DFT results

[r²SCAN] In2GaAlSb4 (R3m, No. 160): V/N = 32.2 A^3/atom